{"compound": "K2CuIrH6", "space_group": "P-3m1, #164", "system": "+1% (0001) biaxial strain", "method": "hybrid DFT (HSE06)", "calculated smallest direct gap [eV]": 3.231, "energy relative to the unstrained cell [meV/atom]": 0.470, "mean in-plane stress, positive in tension [GPa]": 0.499}
{"compound": "3R-tungsten disulfide", "system": "+2.4% axial strain along [1-100] at fixed cross-section", "method": "DFT (LDA)", "calculated smallest direct gap [eV]": 1.700, "experiment": "unstrained WS2 (3R, R3m): smallest direct gap = 2.06 eV (77 K, A exciton transition energy, exciton binding not added)"}
{"compound": "ordered Al0.5Sc0.5N", "space_group": "C2/m, #12", "system": "+3% (100) biaxial strain", "method": "RS-DDH", "calculated smallest direct gap [eV]": 2.418}
{"compound": "BaPbF4", "space_group": "P4/mmm, #123", "method": "N12-SX", "calculated smallest direct gap [eV]": 6.524}
{"compound": "CaZn2PCl3", "space_group": "Pm, #6", "method": "GW (G₀W₀@HSE06)", "calculated smallest direct gap [eV]": 3.795}
{"compound": "ordered Cd0.75Hg0.25Te", "space_group": "P-43m, #215", "method": "B3LYP", "calculated smallest direct gap [eV]": 1.375, "experiment": "Cd0.75Hg0.25Te (alloy, F-43m): optical gap = 1.03 eV (film, electrodeposited, annealed at 300 C, optical absorption)"}
{"compound": "BeZnGe2N4", "space_group": "I-4, #82", "method": "hybrid DFT (HSE06)", "calculated smallest direct gap [eV]": 3.830}
{"compound": "BaCdCu2P2", "space_group": "P-3m1, #164", "method": "hybrid DFT (HSE06)", "remark": "doubtful", "calculated smallest direct gap [eV]": 0.829}